Compound & System & Theory & Remark & Log10 of the rate of crossing the barrier in s⁻¹ (from the gas at 1 Torr, per free site, 100 °C) & Log10 of the rate of crossing the barrier in s⁻¹ (from the gas at 1 Torr, per free site, 200 °C) & Log10 of the rate of crossing the barrier in s⁻¹ (from the gas at 1 Torr, per free site, 300 °C) & Log10 of the rate of crossing the barrier in s⁻¹ (from the gas at 1 Torr, per free site, 400 °C) \\
\hline
hydroxylated α-cristobalite SiO$_2$(101) with 4.9 single silanols per nm² & reaction O-AlCl2* + H → O-AlCl* + HCl (ligand's removal by a hydrogen atom; following O-H* + AlCl3 → O-AlCl2* + HCl; the grafted Al is bonded to one O and one OH of the surface), 1.63 nm² surface cell & transition-state theory on ωB97M-V//r2SCAN+rVV10 & not checked against measurements & -12.5 & -8.7 & -6.3 & -4.6 \\